Calculated properties

According to PBEsol on r2SCAN+rVV10 geometries, a free-standing (001) film of 6 cation layers cut from polar orthorhombic (Pca21) HfO2 (polar axis c, 1×2 cell, with 2 × (OH⁻ added on the positive face and H⁺ added on the negative face), doped with 1 Zr for Hf per 52 Å² cell, dopants in the outermost cation layer at the polarization's positive face) (remark: not checked against measurements) has a solution energy (taking up monoclinic ZrO2 and giving off monoclinic HfO2) of -0.094 eV per Zr.